Calculated properties

Formula; Space group; measured; Theory; Result
Mg2ZnSe2S; Cmc21; -; r2SCAN meta-GGA; heat of formation -1.30 eV/atom
BaMg4Tl2; P42/mnm, tetragonal; -; Meep, on r2SCAN; "193 nm extinction ratio as a wire-grid polarizer -0.4 dB; transmittance of the wire-grid polariser at a wavelength of 193 nm 20 %"
c-HfO2; -; "density = 10.3 g/cm³ (fluorite, high-temperature phase); HfO2 (phase not stated): cohesive energy = 7.815 eV per atom (heats of formation)"; r2SCAN meta-GGA; "ρ 10.80 g/cm^3; decomposition energy (negative if stable) 81 meV atom⁻¹; cohesive energy per atom 7.74 eV/atom"
Ba3Ge2Si2; Immm, orthorhombic; -; r2SCAN meta-GGA; "ρ 4.95 g/cm^3; decomposition energy (negative if stable) 26 meV atom⁻¹; cohesive energy per atom 3.90 eV/atom; DOS at EF 0.53 per eV per atom"
γ-MoC; P-6m2, hexagonal; -; phonons alone in PBEsol, at 300 K; electron mean free path at 300 K 23.3 nm
BaSn3S4 (001) surface; Pm, monoclinic; -; r2SCAN+rVV10; surface energy per unit area 0.56 J/m2
Pr2CF2; P-3m1, trigonal; -; r2SCAN+rVV10; "largest eigenvalue of κ_lat (r2SCAN, phonon BTE, T = 300 K) 5.93 W m⁻¹ K⁻¹; gain in phonon thermal conductivity at 300 K on removing isotope scattering (r2SCAN with a dispersion correction) 0.04 %"
BaYCd4; P6/mmm, hexagonal; -; r2SCAN meta-GGA; heat of formation -0.39 eV/atom